Relaxed structures from a DFT study of a free-standing (100) film of 6 cation layers cut from polar orthorhombic (Pca21) ZrO2; polar axis c, 1×2 cell, bare, doped with 1 N for O and 1 F for O per 51 Å² cell

They can include metastable forms, forms that only their symmetry keeps from distorting, and reference structures, such as a clean host or a free molecule. Many lattices were held, and may come from another functional. Learned potentials proposed many of the starting structures, and made any amorphous part.

A film (1 F, 1 N, 46 O and 24 Zr atoms), relaxed in r2SCAN+rVV10:
72
Lattice="5.0622 0 0 0 10.1693 0 0 0 29.4" pbc="T T F"
O 2.495 2.475 7.018
O 2.494 7.559 7.023
O 0.009 0.073 7.18
O 0.009 5.159 7.181
Zr 1.298 3.756 7.955
Zr 1.296 8.842 7.956
Zr 3.756 1.27 8.099
Zr 3.757 6.354 8.102
O 4.87 2.793 8.83
O 4.869 7.878 8.832
O 2.438 5.037 9.046
O 2.437 10.122 9.045
O 2.431 2.505 9.623
O 2.431 7.589 9.63
O 4.845 0.318 9.9
O 4.846 5.404 9.902
Zr 3.743 3.769 10.565
Zr 3.744 8.854 10.568
Zr 1.322 1.24 10.824
Zr 1.322 6.324 10.829
O 0.284 2.937 11.474
O 0.28 8.019 11.478
O 2.674 5.047 11.818
O 2.673 10.132 11.816
O 2.689 2.51 12.213
O 2.684 7.593 12.227
O 0.287 0.417 12.591
O 0.287 5.503 12.595
Zr 1.344 3.767 13.209
Zr 1.338 8.851 13.212
Zr 3.729 1.234 13.495
Zr 3.734 6.32 13.506
O 4.769 2.977 14.109
O 4.761 8.07 14.115
O 2.383 5.053 14.512
O 2.376 10.138 14.506
O 2.374 2.511 14.834
O 2.37 7.597 14.865
O 4.761 0.443 15.256
O 4.776 5.528 15.258
Zr 3.733 3.771 15.857
Zr 3.723 8.867 15.86
Zr 1.339 1.235 16.146
Zr 1.348 6.3 16.168
O 0.315 2.987 16.761
O 0.286 8.058 16.777
O 2.718 5.06 17.152
O 2.683 10.144 17.151
O 2.707 2.507 17.477
O 2.691 7.61 17.544
O 0.301 0.447 17.916
O 0.323 5.51 17.914
Zr 1.349 3.733 18.541
Zr 1.323 8.894 18.494
Zr 3.71 1.291 18.832
Zr 3.772 6.327 18.781
O 4.768 2.974 19.433
O 4.903 7.953 19.489
O 2.421 5.079 19.733
O 2.439 10.091 19.778
N 2.362 2.496 20.264
O 2.497 7.571 20.333
O 4.867 0.302 20.545
O 4.811 5.406 20.551
Zr 3.585 3.883 21.143
Zr 1.438 1.084 21.343
Zr 3.825 8.877 21.251
Zr 1.269 6.347 21.378
F 5.023 2.604 22.163
O 0.087 7.757 22.23
O 2.396 5.013 22.339
O 2.626 10.077 22.382

A film (1 F, 1 N, 46 O and 24 Zr atoms), relaxed in r2SCAN+rVV10:
72
Lattice="5.0622 0 0 0 10.1693 0 0 0 29.4" pbc="T T F"
O 2.474 2.491 7.019
O 2.471 7.577 7.036
O 5.048 0.083 7.175
O 5.048 5.171 7.182
Zr 1.277 3.773 7.957
Zr 1.27 8.86 7.964
Zr 3.736 1.284 8.096
Zr 3.737 6.368 8.107
O 4.856 2.798 8.833
O 4.852 7.886 8.844
O 2.42 5.05 9.047
O 2.42 10.138 9.045
O 2.416 2.518 9.622
O 2.412 7.603 9.648
O 4.835 0.317 9.89
O 4.833 5.408 9.9
Zr 3.726 3.78 10.569
Zr 3.727 8.868 10.576
Zr 1.304 1.251 10.817
Zr 1.297 6.335 10.837
O 0.261 2.937 11.477
O 0.244 8.015 11.498
O 2.651 5.059 11.816
O 2.651 10.144 11.813
O 2.672 2.523 12.208
O 2.65 7.604 12.257
O 0.261 0.41 12.573
O 0.255 5.498 12.595
Zr 1.332 3.78 13.211
Zr 1.304 8.861 13.226
Zr 3.711 1.239 13.482
Zr 3.713 6.326 13.518
O 4.775 2.959 14.118
O 4.746 8.059 14.145
O 2.37 5.06 14.514
O 2.36 10.145 14.494
O 2.377 2.522 14.82
O 2.345 7.604 14.917
O 4.752 0.413 15.224
O 4.769 5.522 15.254
Zr 3.733 3.779 15.86
Zr 3.702 8.868 15.877
Zr 1.315 1.249 16.101
Zr 1.309 6.303 16.213
O 0.308 2.968 16.749
O 0.216 8.019 16.847
O 2.64 10.152 17.132
O 2.68 5.057 17.156
O 2.712 2.507 17.45
O 2.649 7.618 17.642
O 0.253 0.425 17.836
O 0.247 5.431 17.905
Zr 1.376 3.734 18.533
Zr 1.26 8.947 18.521
Zr 3.666 1.243 18.786
Zr 3.735 6.287 18.832
O 4.791 2.899 19.427
O 0.092 7.692 19.63
O 2.362 5.081 19.732
O 2.527 9.993 19.748
N 2.374 2.442 20.209
O 4.981 0.147 20.387
O 2.676 7.508 20.473
O 4.765 5.321 20.609
Zr 3.773 3.644 21.123
Zr 1.134 6.498 21.261
Zr 3.791 8.963 21.323
Zr 1.325 1.182 21.379
O 5.013 2.498 22.159
F 2.345 5.045 22.299
O 0.094 7.807 22.3
O 2.599 10.154 22.381

A film (1 F, 1 N, 46 O and 24 Zr atoms), relaxed in r2SCAN+rVV10:
72
Lattice="5.0622 0 0 0 10.1693 0 0 0 29.3" pbc="T T F"
O 2.497 2.466 6.978
O 2.492 7.546 6.98
O 0.008 0.059 7.13
O 0.006 5.141 7.135
Zr 1.297 3.745 7.914
Zr 1.293 8.83 7.912
Zr 3.759 1.256 8.054
Zr 3.756 6.34 8.057
O 4.878 2.772 8.796
O 4.87 7.861 8.791
O 2.438 5.025 9.001
O 2.439 10.11 8.994
O 2.435 2.493 9.585
O 2.429 7.578 9.589
O 4.851 0.295 9.847
O 4.849 5.384 9.853
Zr 3.744 3.758 10.526
Zr 3.741 8.843 10.524
Zr 1.314 1.231 10.776
Zr 1.317 6.313 10.784
O 0.275 2.917 11.444
O 0.267 7.996 11.441
O 2.669 5.038 11.771
O 2.664 10.124 11.761
O 2.687 2.504 12.178
O 2.676 7.585 12.188
O 0.273 0.393 12.533
O 0.277 5.48 12.546
Zr 1.346 3.761 13.172
Zr 1.33 8.842 13.17
Zr 3.727 1.221 13.447
Zr 3.733 6.313 13.461
O 4.794 2.94 14.096
O 4.765 8.047 14.083
O 2.375 10.132 14.443
O 2.39 5.044 14.464
O 2.384 2.508 14.801
O 2.365 7.591 14.83
O 4.767 0.412 15.195
O 4.787 5.497 15.2
Zr 3.749 3.759 15.817
Zr 3.716 8.86 15.824
Zr 1.316 1.239 16.094
Zr 1.334 6.297 16.127
O 0.303 2.959 16.777
O 0.234 7.993 16.766
O 2.717 5.061 17.104
O 2.646 10.142 17.076
O 2.732 2.517 17.437
O 2.654 7.613 17.505
O 0.258 0.391 17.829
O 0.296 5.457 17.856
Zr 1.421 3.751 18.522
Zr 1.32 8.917 18.471
Zr 3.769 6.33 18.701
Zr 3.701 1.267 18.782
O 4.84 7.971 19.462
O 5.037 2.719 19.553
O 2.407 5.171 19.688
O 2.448 10.115 19.678
N 2.511 2.593 20.175
O 2.415 7.641 20.293
O 4.845 5.374 20.443
O 4.854 0.257 20.488
Zr 3.813 8.873 21.123
Zr 1.111 1.572 21.186
Zr 3.67 3.922 21.227
Zr 1.262 6.343 21.323
F 2.426 0.101 22.226
O 5.025 2.783 22.23
O 5.051 7.744 22.161
O 2.422 5.102 22.322

A film (1 F, 1 N, 46 O and 24 Zr atoms), relaxed in r2SCAN+rVV10:
72
Lattice="5.0622 0 0 0 10.1693 0 0 0 29.4" pbc="T T F"
O 2.508 2.432 7.007
O 2.51 7.52 7.017
O 0.025 0.033 7.174
O 0.026 5.121 7.176
Zr 1.313 3.713 7.945
Zr 1.312 8.8 7.951
Zr 3.77 1.228 8.091
Zr 3.772 6.312 8.098
O 4.878 2.756 8.818
O 4.883 7.839 8.827
O 2.45 4.994 9.038
O 2.449 10.081 9.041
O 2.438 2.464 9.607
O 2.444 7.547 9.624
O 4.855 0.282 9.896
O 4.855 5.367 9.9
Zr 3.75 3.726 10.555
Zr 3.758 8.811 10.56
Zr 1.338 1.199 10.815
Zr 1.331 6.286 10.825
O 0.295 2.897 11.461
O 0.3 7.988 11.47
O 2.682 5.005 11.813
O 2.689 10.089 11.813
O 2.705 2.468 12.188
O 2.703 7.553 12.222
O 0.307 0.382 12.588
O 0.295 5.468 12.591
Zr 1.351 3.72 13.192
Zr 1.357 8.816 13.203
Zr 3.742 1.194 13.486
Zr 3.738 6.266 13.506
O 4.76 2.95 14.096
O 4.783 8.027 14.11
O 2.37 5.011 14.508
O 2.392 10.097 14.508
O 2.354 2.467 14.78
O 2.383 7.564 14.855
O 4.762 0.426 15.263
O 4.757 5.505 15.262
Zr 3.722 3.689 15.85
Zr 3.751 8.833 15.831
Zr 1.333 6.276 16.131
Zr 1.39 1.226 16.163
O 0.35 2.984 16.753
O 0.285 8.01 16.779
O 2.709 5.038 17.139
O 2.679 10.045 17.167
N 2.773 2.46 17.475
O 2.681 7.542 17.555
O 0.288 0.363 17.896
O 0.321 5.472 17.9
Zr 1.497 3.755 18.407
Zr 1.312 8.803 18.512
Zr 3.665 1.106 18.715
Zr 3.776 6.282 18.781
F 4.922 2.794 19.414
O 4.848 7.911 19.5
O 2.481 5.004 19.753
O 2.376 10.077 19.758
O 2.485 2.458 20.292
O 2.432 7.546 20.331
O 4.878 5.26 20.539
O 4.829 0.256 20.559
Zr 3.669 3.857 21.317
Zr 3.738 8.88 21.268
Zr 1.307 1.175 21.384
Zr 1.256 6.303 21.403
O 0.016 2.637 22.089
O 5.044 7.667 22.203
O 2.459 5.038 22.393
O 2.471 10.071 22.36

A film (1 F, 1 N, 46 O and 24 Zr atoms), relaxed in r2SCAN+rVV10:
72
Lattice="5.0622 0 0 0 10.1693 0 0 0 29.4" pbc="T T F"
O 2.52 2.494 6.99
O 2.525 7.582 6.989
O 0.035 0.089 7.148
O 0.038 5.177 7.138
Zr 1.322 3.778 7.921
Zr 1.325 8.861 7.924
Zr 3.783 1.287 8.068
Zr 3.789 6.373 8.063
O 4.9 2.806 8.797
O 4.904 7.891 8.804
O 2.47 5.056 9.004
O 2.464 10.14 9.014
O 2.46 2.522 9.598
O 2.463 7.609 9.596
O 4.873 0.331 9.868
O 4.884 5.409 9.853
Zr 3.774 3.787 10.532
Zr 3.771 8.872 10.538
Zr 1.345 1.259 10.795
Zr 1.351 6.338 10.786
O 0.302 2.944 11.444
O 0.3 8.023 11.45
O 2.701 5.065 11.769
O 2.69 10.146 11.786
O 2.706 2.526 12.197
O 2.709 7.609 12.191
O 0.309 5.506 12.54
O 0.297 0.418 12.558
Zr 1.362 3.786 13.183
Zr 1.361 8.864 13.175
Zr 3.749 1.25 13.467
Zr 3.77 6.333 13.46
O 4.816 2.955 14.08
O 4.787 8.083 14.088
O 2.43 5.068 14.45
O 2.383 10.156 14.48
O 2.395 2.529 14.831
O 2.398 7.61 14.824
O 4.768 0.449 15.237
O 4.832 5.512 15.195
Zr 3.751 3.811 15.834
Zr 3.734 8.87 15.82
Zr 1.34 1.257 16.104
Zr 1.387 6.315 16.131
O 0.286 8.077 16.743
O 0.313 2.977 16.774
O 2.673 10.145 17.13
N 2.714 5.053 17.162
O 2.725 2.466 17.496
O 2.677 7.636 17.53
O 0.272 0.424 17.883
O 0.296 5.545 17.897
Zr 1.47 3.895 18.367
Zr 1.265 8.838 18.483
Zr 3.662 1.131 18.726
Zr 3.691 6.288 18.755
F 4.828 2.88 19.378
O 4.788 7.98 19.447
O 2.366 10.107 19.721
O 2.395 5.045 19.812
O 2.461 2.48 20.265
O 2.382 7.575 20.312
O 4.799 0.309 20.512
O 4.816 5.308 20.535
Zr 3.718 8.897 21.22
Zr 3.638 3.881 21.313
Zr 1.288 1.207 21.359
Zr 1.235 6.308 21.397
O 0 2.667 22.068
O 5.018 7.703 22.165
O 2.453 10.102 22.32
O 2.431 5.052 22.411

A film (1 F, 1 N, 46 O and 24 Zr atoms), relaxed in r2SCAN+rVV10:
72
Lattice="5.0622 0 0 0 10.1693 0 0 0 29.4" pbc="T T F"
O 2.539 2.535 7.006
O 2.54 7.622 7.046
O 0.047 0.117 7.153
O 0.05 5.212 7.182
Zr 1.342 3.812 7.952
Zr 1.33 8.907 7.961
Zr 3.801 1.322 8.077
Zr 3.806 6.41 8.112
O 4.923 2.829 8.83
O 4.932 7.917 8.857
O 2.484 0.015 9.027
O 2.488 5.092 9.039
O 2.471 2.566 9.605
O 2.492 7.644 9.668
O 4.904 0.341 9.855
O 4.905 5.439 9.905
Zr 3.768 3.83 10.564
Zr 3.806 8.91 10.583
Zr 1.354 1.297 10.79
Zr 1.359 6.382 10.845
O 0.278 2.952 11.488
O 0.315 8.051 11.514
O 2.704 0.027 11.779
O 2.696 5.102 11.813
O 2.691 2.572 12.184
O 2.735 7.655 12.296
O 0.301 0.422 12.526
O 0.302 5.539 12.603
Zr 1.356 3.818 13.209
Zr 1.385 8.925 13.227
Zr 3.771 1.301 13.428
Zr 3.797 6.374 13.563
O 4.776 3.016 14.112
O 4.911 8.043 14.211
O 2.452 0.039 14.46
O 2.412 5.115 14.505
O 2.363 2.563 14.78
O 2.488 7.675 14.971
O 4.835 0.468 15.136
O 4.819 5.501 15.313
Zr 3.703 3.764 15.881
Zr 3.86 9.019 15.922
Zr 1.399 1.294 16.114
Zr 1.39 6.395 16.109
O 0.295 2.966 16.779
O 0.113 7.827 16.902
O 2.506 10.031 17.1
O 2.617 5.085 17.17
N 2.741 2.462 17.478
O 0.027 0.14 17.662
O 2.505 7.555 17.723
F 0.14 5.321 17.948
Zr 1.412 3.593 18.514
Zr 1.153 8.85 18.586
Zr 3.681 1.152 18.737
Zr 3.554 6.298 18.896
O 0.071 2.422 19.477
O 4.981 7.59 19.599
O 2.351 10.093 19.7
O 2.239 5.034 19.777
O 2.511 2.496 20.303
O 2.446 7.539 20.434
O 4.855 10.163 20.429
O 4.68 5.187 20.562
Zr 1.062 1.331 21.238
Zr 3.475 3.898 21.436
Zr 1.009 6.401 21.363
Zr 3.546 8.979 21.377
O 4.883 2.603 22.177
O 2.314 0.092 22.29
O 4.876 7.72 22.282
O 2.202 5.104 22.394

A film (1 F, 1 N, 46 O and 24 Zr atoms), relaxed in r2SCAN+rVV10:
72
Lattice="5.0622 0 0 0 10.1693 0 0 0 29.5" pbc="T T F"
O 2.666 1.682 6.996
O 2.659 6.752 7.004
O 0.158 4.386 7.207
O 0.163 9.473 7.192
Zr 1.413 2.922 7.914
Zr 1.408 8.006 7.911
Zr 3.911 0.503 8.109
Zr 3.907 5.587 8.123
O 2.643 4.169 8.789
O 2.654 9.248 8.761
O 5.026 2.029 9.057
O 5.021 7.113 9.053
O 2.484 1.725 9.621
O 2.477 6.812 9.637
O 4.865 9.785 9.939
O 4.863 4.702 9.962
Zr 3.615 8.264 10.545
Zr 3.607 3.177 10.552
Zr 1.07 0.869 10.869
Zr 1.068 5.955 10.889
O 2.333 9.524 11.433
O 2.353 4.46 11.475
O 0.011 2.418 11.848
O 0.002 7.497 11.841
O 2.556 2.034 12.239
O 2.547 7.112 12.275
O 0.179 5.082 12.691
O 0.187 10.161 12.653
Zr 1.469 3.545 13.218
Zr 1.456 8.63 13.209
Zr 4.001 1.273 13.581
Zr 3.97 6.343 13.613
O 2.722 9.918 14.096
O 2.677 4.845 14.194
O 5.05 2.845 14.574
O 5.043 7.908 14.553
O 2.509 2.388 14.864
O 2.492 7.525 14.94
O 4.846 0.43 15.361
O 4.847 5.507 15.408
Zr 3.623 3.854 15.889
Zr 3.568 9.093 15.894
Zr 1.102 1.733 16.323
Zr 0.988 6.875 16.253
O 2.306 0.145 16.83
F 2.444 5.397 16.8
O 0.008 3.258 17.229
O 4.995 8.325 17.215
N 2.536 2.922 17.566
O 2.485 7.902 17.655
O 0.162 0.805 18.044
O 0.256 5.913 18.021
Zr 1.423 9.458 18.636
Zr 1.405 4.294 18.668
Zr 3.9 2.069 18.908
Zr 3.96 7.115 18.94
O 2.749 5.574 19.49
O 2.699 0.521 19.552
O 5.056 3.481 19.884
O 0.019 8.571 19.86
O 2.54 8.27 20.435
O 2.506 3.193 20.451
O 4.925 1.03 20.741
O 4.927 6.126 20.706
Zr 3.656 4.708 21.369
Zr 3.653 9.8 21.385
Zr 1.075 2.279 21.606
Zr 1.088 7.382 21.576
O 2.342 0.825 22.311
O 2.34 5.913 22.272
O 4.881 3.54 22.504
O 4.895 8.617 22.495

A film (1 F, 1 N, 46 O and 24 Zr atoms), relaxed in r2SCAN+rVV10:
72
Lattice="5.0622 0 0 0 10.1693 0 0 0 29.4" pbc="T T F"
O 2.554 2.451 7.02
O 2.523 7.517 7.042
O 0.055 0.05 7.2
O 0.052 5.122 7.209
Zr 1.355 3.72 7.968
Zr 1.328 8.802 7.974
Zr 3.793 1.238 8.116
Zr 3.796 6.32 8.123
O 4.876 7.87 8.847
O 4.93 2.753 8.861
O 2.488 4.996 9.065
O 2.472 10.085 9.055
O 2.481 2.469 9.617
O 2.437 7.56 9.651
O 4.868 0.296 9.927
O 4.884 5.395 9.921
Zr 3.812 3.728 10.561
Zr 3.748 8.829 10.58
Zr 1.332 1.234 10.839
Zr 1.346 6.297 10.878
O 0.399 2.969 11.497
O 0.272 7.99 11.506
O 2.743 5.024 11.839
O 2.686 10.118 11.848
O 2.845 2.501 12.158
O 2.688 7.586 12.248
O 0.316 0.45 12.617
O 0.343 5.495 12.632
Zr 1.546 3.764 13.191
Zr 1.327 8.843 13.225
Zr 3.644 1.152 13.537
Zr 3.794 6.343 13.528
F 4.812 3.022 14.066
O 4.782 8.073 14.165
O 2.413 5.113 14.506
O 2.357 10.078 14.537
N 2.406 2.521 14.795
O 2.394 7.606 14.904
O 4.753 0.471 15.242
O 4.784 5.489 15.257
Zr 3.62 3.815 15.933
Zr 3.704 8.898 15.923
Zr 1.342 1.292 16.139
Zr 1.295 6.357 16.164
O 0.214 2.974 16.758
O 0.256 8.06 16.807
O 2.655 0.016 17.166
O 2.606 5.092 17.167
O 2.605 2.55 17.592
O 2.645 7.636 17.596
O 0.224 0.399 17.91
O 0.205 5.5 17.904
Zr 1.239 3.82 18.561
Zr 1.271 8.91 18.572
Zr 3.699 1.245 18.815
Zr 3.693 6.344 18.845
O 4.785 2.883 19.482
O 4.83 7.949 19.512
O 2.375 5.063 19.76
O 2.405 10.145 19.769
O 2.385 2.509 20.36
O 2.417 7.59 20.373
O 4.843 0.264 20.553
O 4.822 5.348 20.562
Zr 3.704 3.825 21.293
Zr 3.726 8.916 21.304
Zr 1.258 1.23 21.448
Zr 1.25 6.318 21.44
O 5.02 2.628 22.211
O 5.039 7.72 22.228
O 2.446 5.033 22.372
O 2.465 10.121 22.38

A film (1 F, 1 N, 46 O and 24 Zr atoms), relaxed in r2SCAN+rVV10:
72
Lattice="5.0622 0 0 0 10.1693 0 0 0 29.4" pbc="T T F"
O 2.568 2.512 7.019
O 2.528 7.579 7.043
O 0.063 0.102 7.227
O 0.042 5.189 7.193
Zr 1.352 3.795 7.942
Zr 1.34 8.851 7.995
Zr 3.81 1.306 8.12
Zr 3.796 6.382 8.129
O 4.962 2.804 8.848
O 4.882 7.924 8.861
O 2.462 0.002 9.069
O 2.464 5.072 9.055
O 2.506 2.55 9.602
O 2.441 7.63 9.649
O 4.872 5.441 9.917
O 4.851 0.371 9.996
Zr 3.791 3.81 10.606
Zr 3.745 8.886 10.611
Zr 1.401 1.32 10.769
Zr 1.341 6.353 10.869
O 0.308 2.93 11.491
O 0.31 8.093 11.506
O 2.697 5.067 11.833
O 2.616 10.146 11.862
O 2.697 2.531 12.172
O 2.717 7.596 12.241
F 0.271 0.461 12.64
O 0.304 5.548 12.596
Zr 1.362 3.77 13.269
Zr 1.393 8.78 13.285
Zr 3.76 6.317 13.552
Zr 3.559 1.355 13.659
O 4.735 3.042 14.113
O 4.765 8.097 14.126
O 2.354 5.119 14.524
O 2.299 10.115 14.551
N 2.321 2.531 14.854
O 2.378 7.617 14.877
O 4.725 0.458 15.232
O 4.756 5.552 15.271
Zr 3.661 3.792 15.887
Zr 3.712 8.908 15.917
Zr 1.29 1.279 16.187
Zr 1.315 6.333 16.195
O 0.187 2.957 16.841
O 0.264 8.066 16.787
O 2.639 0 17.168
O 2.641 5.077 17.178
O 2.589 2.529 17.619
O 2.646 7.619 17.578
O 0.199 0.373 17.916
O 0.239 5.51 17.912
Zr 1.252 3.809 18.585
Zr 1.277 8.891 18.571
Zr 3.693 1.25 18.833
Zr 3.697 6.326 18.836
O 4.805 2.863 19.524
O 4.814 7.952 19.496
O 2.391 5.059 19.774
O 2.385 10.15 19.769
O 2.396 2.508 20.385
O 2.402 7.591 20.35
O 4.827 0.263 20.572
O 4.836 5.337 20.557
Zr 3.716 3.823 21.312
Zr 3.716 8.91 21.299
Zr 1.256 6.314 21.439
Zr 1.249 1.229 21.456
O 5.026 2.628 22.24
O 5.029 7.71 22.218
O 2.456 5.042 22.381
O 2.45 10.107 22.379

A film (1 F, 1 N, 46 O and 24 Zr atoms), relaxed in r2SCAN+rVV10:
72
Lattice="5.0622 0 0 0 10.1693 0 0 0 29.4" pbc="T T F"
O 2.561 2.516 7.02
O 2.57 7.578 7.048
O 0.063 0.103 7.163
O 0.077 5.182 7.24
Zr 1.353 8.881 7.942
Zr 1.371 3.771 7.994
Zr 3.816 1.3 8.098
Zr 3.829 6.385 8.143
O 4.964 7.896 8.848
O 4.929 2.815 8.86
O 2.491 10.156 9.025
O 2.485 5.082 9.097
O 2.482 2.537 9.613
O 2.514 7.634 9.649
O 4.9 0.334 9.879
O 4.889 5.444 10.003
Zr 3.782 3.777 10.611
Zr 3.803 8.919 10.604
Zr 1.355 1.283 10.832
Zr 1.427 6.384 10.803
O 0.36 2.999 11.497
O 0.267 7.972 11.5
O 2.669 10.14 11.808
O 2.692 5.069 11.89
O 2.774 2.495 12.17
O 2.639 7.613 12.267
O 0.287 0.431 12.553
F 0.287 5.531 12.649
Zr 1.292 8.903 13.241
Zr 1.449 3.636 13.323
Zr 3.711 1.248 13.581
Zr 3.613 6.369 13.616
O 4.779 3.01 14.115
O 4.763 8.035 14.134
O 2.28 5.095 14.545
O 2.407 10.075 14.518
N 2.385 2.486 14.847
O 2.38 7.575 14.911
O 4.815 0.377 15.227
O 4.716 5.533 15.241
Zr 3.686 3.756 15.893
Zr 3.72 8.876 15.919
Zr 1.343 1.254 16.17
Zr 1.283 6.296 16.208
O 0.217 2.918 16.83
O 0.255 8.02 16.809
O 2.634 5.044 17.173
O 2.666 10.141 17.164
O 2.621 2.5 17.616
O 2.636 7.587 17.596
O 0.227 0.348 17.915
O 0.221 5.452 17.903
Zr 1.273 3.772 18.58
Zr 1.282 8.868 18.583
Zr 3.721 1.217 18.832
Zr 3.697 6.3 18.838
O 4.824 2.831 19.525
O 4.83 7.91 19.508
O 2.389 5.035 19.772
O 2.414 10.118 19.768
O 2.41 2.482 20.377
O 2.416 7.563 20.367
O 4.856 0.222 20.565
O 4.837 5.312 20.561
Zr 3.725 3.795 21.312
Zr 3.73 8.882 21.305
Zr 1.26 6.286 21.442
Zr 1.264 1.205 21.454
O 5.034 2.596 22.238
O 5.04 7.682 22.229
O 2.459 5.008 22.38
O 2.468 10.089 22.379

A film (1 F, 1 N, 46 O and 24 Zr atoms), relaxed in r2SCAN+rVV10:
72
Lattice="5.0622 0 0 0 10.1693 0 0 0 29.5" pbc="T T F"
O 2.636 1.7 6.991
O 2.622 6.756 7.006
O 0.122 4.395 7.224
O 0.133 9.491 7.191
Zr 1.382 2.929 7.923
Zr 1.369 8.014 7.907
Zr 3.873 0.516 8.107
Zr 3.871 5.6 8.134
O 2.625 9.25 8.75
O 2.605 4.183 8.808
O 4.981 7.131 9.05
O 4.982 2.044 9.066
O 2.437 1.736 9.606
O 2.44 6.816 9.638
O 4.828 9.794 9.934
O 4.834 4.72 9.982
Zr 3.568 3.183 10.546
Zr 3.583 8.271 10.532
Zr 1.022 0.879 10.876
Zr 1.058 5.946 10.914
O 2.304 9.543 11.41
O 2.354 4.471 11.517
O 5.054 7.522 11.845
O 5.047 2.463 11.864
O 2.525 2.012 12.195
O 2.543 7.153 12.271
O 0.177 0.046 12.669
O 0.179 5.122 12.724
Zr 1.409 3.465 13.207
Zr 1.46 8.707 13.209
Zr 3.922 1.348 13.642
Zr 4.039 6.492 13.57
F 2.595 5.004 14.11
O 2.727 9.926 14.134
O 0.024 7.955 14.543
O 5.02 2.881 14.56
N 2.488 2.535 14.869
O 2.531 7.517 14.947
O 4.764 5.548 15.348
O 4.861 0.431 15.366
Zr 3.601 9.062 15.929
Zr 3.615 3.909 15.966
Zr 1.106 1.712 16.238
Zr 1.052 6.759 16.274
O 2.339 0.153 16.833
O 2.28 5.205 16.781
O 5.049 3.184 17.245
O 5.036 8.278 17.229
O 2.533 2.818 17.685
O 2.514 7.894 17.662
O 0.168 5.858 18.04
O 0.183 0.769 18.064
Zr 1.446 4.358 18.626
Zr 1.449 9.449 18.626
Zr 3.986 2.025 18.969
Zr 3.972 7.133 18.955
O 2.728 5.6 19.538
O 2.723 0.515 19.569
O 0.048 3.49 19.876
O 0.046 8.578 19.873
O 2.566 3.191 20.468
O 2.568 8.269 20.457
O 4.939 1.051 20.749
O 4.944 6.134 20.719
Zr 3.686 4.711 21.388
Zr 3.679 9.796 21.399
Zr 1.123 2.295 21.605
Zr 1.118 7.375 21.591
O 2.367 0.826 22.319
O 2.369 5.912 22.3
O 4.932 3.549 22.509
O 4.928 8.62 22.507
